{"compound": "bare tetragonal W2N(001) (β-Mo2N structure type)", "system": "reaction MoCl5 → MoCl3* + Cl* + Cl* (in which further bonds part too), A = 1.46 nm², P = 10 Pa", "method": "transition-state theory on optB88-vdW//r2SCAN+rVV10", "remark": "r2SCAN+rVV10 missed its lab check on sticking probabilities; its electronic state is in doubt; the slab has a lower form", "Arrhenius activation energy of the surface reaction starting from the adsorbed state at 250 °C [eV]": 0.38, "log10 of the rate constant from the adsorbed state in s⁻¹ at 250 °C": 9.4, "log10 of the gross forward rate per site in s⁻¹ at 250 °C, not corrected for the reverse reaction": 4.1}
{"compound": "wurtzite CoO(0001) with 5.7 bridging OH per nm² (a model of cobalt's native oxide)", "system": "MoO2Cl2 adsorbed on a full inhibitor layer of butylphosphonic acid (bound by BuPO3H2 → PC4H10O3* + H*; 2.8 per nm²), less one molecule per cell,, 1.40 nm² cell", "method": "transition-state theory on HSE06-D3(BJ)//r2SCAN+rVV10", "remark": "not checked against measurements; with estimated vibrations", "Arrhenius activation energy for molecular desorption (400 °C) [eV]": 2.06, "log10 of the molecular desorption rate constant in s⁻¹ at 250 °C": -2.1, "log10 of the molecular desorption rate constant in s⁻¹ at 400 °C": 2.3, "log10 of the molecular desorption rate constant in s⁻¹ at 550 °C": 5.1}
{"compound": "clean W(110) surface", "system": "reaction MoOF4 → MoOF3* + F* at a full inhibitor layer of butanethiol (bound by BuSH → C4H9S* + ½ H2; 6.1 per nm²), lateral cell area: 1.48 nm²", "method": "r2SCAN+rVV10", "Mo–F distance of the forming or breaking bond in the activated complex [Å]": 2.43, "Mo–W distance of the forming or breaking bond in the activated complex [Å]": 2.82, "F–W distance of the forming or breaking bond in the activated complex [Å]": 2.09}
{"compound": "OH-terminated amorphous SiO2 (4.1 OH nm⁻²)", "system": "reaction [C10H22Si]H* + RuO4 → [C10H22Si]ORuO2(OH)* at a full inhibitor layer of (dimethylamino)dimethyl(octyl)silane (bound by SiMe2(nOct)(NMe2) + H* → SiC10H23* + C2H7N; 2.8 per nm²), less one molecule per cell,, A = 1.45 nm², P = 10 Pa", "method": "transition-state theory on optB88-vdW//r2SCAN+rVV10", "remark": "not checked against measurements; one patch of a glass that a learned potential made; the reference layer relaxed to a lower form; the slab has a lower form; with estimated vibrations", "Arrhenius activation energy of the surface reaction starting from the adsorbed state at 250 °C [eV]": 0.93, "log10 of the rate constant from the adsorbed state in s⁻¹ at 250 °C": 3.6, "log10 of the back-reaction rate constant in s⁻¹ at 250 °C": 0.3, "log10 of the reaction probability at 250 °C": -7.9}